## ZrNi3Ge2 (space group No. 12)
r2SCAN results
crystallographic density D_x: 8.25 g/cm³
formation energy with respect to competing phases: 16 meV per atom
cohesive energy: 5.10 eV per atom
DOS at E_F: 0.50 per eV per atom

## Mg2GeO4 (space group Imma)
r2SCAN results
crystallographic density D_x: 4.29 g/cm³
cohesive energy: 5.23 eV per atom
experimental value: Mg2GeO4 (olivine, Pnma): density 4.04 g/cm³

## Ge3Te2Se (space group No. 156)
r2SCAN+rVV10 results
crystallographic density D_x: 5.96 g/cm³
formation energy with respect to competing phases: 45 meV per atom
cohesive energy: 3.38 eV per atom

## RbSm2CuSe4 (space group No. 63)
r2SCAN results
crystallographic density D_x: 5.79 g/cm³
formation energy with respect to competing phases: -25 meV per atom

## La3Re2O9 (space group No. 2)
r2SCAN+rVV10 results
crystallographic density D_x: 8.04 g/cm³
formation energy with respect to competing phases: -6 meV per atom
cohesive energy: 6.82 eV per atom

## Ag16Hg8CrSi7O32 (space group P1)
r2SCAN results
crystallographic density D_x: 7.40 g/cm³
formation energy with respect to competing phases: 78 meV per atom
cohesive energy: 3.95 eV per atom

## Co8Al16B (space group No. 216), NM calculation
r2SCAN results
crystallographic density D_x: 4.69 g/cm³
cohesive energy: 4.43 eV per atom
DOS at E_F: 0.127 per eV per atom

## Ba4PdIn3 (space group No. 25)
r2SCAN results
crystallographic density D_x: 5.30 g/cm³
formation energy with respect to competing phases: 51 meV per atom
cohesive energy: 2.96 eV per atom
DOS at E_F: 1.07 per eV per atom

## BaAs2P (space group No. 12)
r2SCAN results
crystallographic density D_x: 4.86 g/cm³
formation energy with respect to competing phases: 25 meV per atom
DOS at E_F: 0.02 per eV per atom

## In15CrSe16S8 (space group No. 8)
r2SCAN+rVV10 results
crystallographic density D_x: 4.22 g/cm³
formation energy with respect to competing phases: 121 meV per atom
cohesive energy: 3.39 eV per atom

## PtC8S4F12 (space group No. 14)
r2SCAN+rVV10 results
crystallographic density D_x: 3.06 g/cm³
formation energy with respect to competing phases: 162 meV per atom
cohesive energy: 4.74 eV per atom

## cubic potassium aluminate
r2SCAN results
crystallographic density D_x: 2.56 g/cm³
formation energy with respect to competing phases: 80 meV per atom
cohesive energy: 5.26 eV per atom

## Cs2Sn(NH2)6 (space group No. 147)
r2SCAN+rVV10 results
crystallographic density D_x: 3.52 g/cm³
formation energy with respect to competing phases: -21 meV per atom
cohesive energy: 3.34 eV per atom

## Tl2Zn3F8 (space group No. 12)
r2SCAN+rVV10 results
crystallographic density D_x: 6.09 g/cm³
formation energy with respect to competing phases: 54 meV per atom
cohesive energy: 3.68 eV per atom

## Y2Bi2As2Se3 (space group No. 164)
r2SCAN+D4 results
crystallographic density D_x: 6.61 g/cm³
formation energy with respect to competing phases: 232 meV per atom

## YSc2N3 (space group P-3m1)
r2SCAN+rVV10 results
crystallographic density D_x: 4.94 g/cm³
formation energy with respect to competing phases: 54 meV per atom
cohesive energy: 6.66 eV per atom

## PbS3 (space group No. 11)
r2SCAN+rVV10 results
crystallographic density D_x: 4.95 g/cm³
formation energy with respect to competing phases: 84 meV per atom
cohesive energy: 3.33 eV per atom

## Rh6AgGa5 (space group No. 65)
r2SCAN results
crystallographic density D_x: 10.74 g/cm³
formation energy with respect to competing phases: 1 meV per atom
cohesive energy: 4.75 eV per atom
DOS at E_F: 0.23 per eV per atom

## LuWO4 (space group No. 13)
r2SCAN+U+rVV10 results
crystallographic density D_x: 10.04 g/cm³
formation energy with respect to competing phases: 8 meV per atom

## wurtzite GaP (space group P63mc)
r2SCAN+rVV10 results
crystallographic density D_x: 4.16 g/cm³
formation energy with respect to competing phases: 10 meV per atom
cohesive energy: 3.79 eV per atom
experimental value: GaP (F-43m): cohesive energy 165.6 kcal/mol (298 K); GaP (cubic, F-43m): density 4.138 g/cm³ (300 K)

## Pa3Mn2Al3 (space group No. 12)
r2SCAN results
crystallographic density D_x: 9.55 g/cm³
formation energy with respect to competing phases: 48 meV per atom
cohesive energy: 4.78 eV per atom
DOS at E_F: 1.03 per eV per atom

## Ag3AsO4 (space group P-43n)
r2SCAN results
crystallographic density D_x: 6.63 g/cm³
formation energy with respect to competing phases: 9 meV per atom
cohesive energy: 3.58 eV per atom
experimental value: density 6.657 g/cm³ (298 K)

## NbW7 (space group No. 123)
r2SCAN results
crystallographic density D_x: 17.77 g/cm³
formation energy with respect to competing phases: 2 meV per atom
cohesive energy: 7.81 eV per atom
DOS at E_F: 0.32 per eV per atom

## Cu2CdSiSe3S (space group No. 8)
r2SCAN results
crystallographic density D_x: 5.19 g/cm³
formation energy with respect to competing phases: 7 meV per atom
cohesive energy: 3.52 eV per atom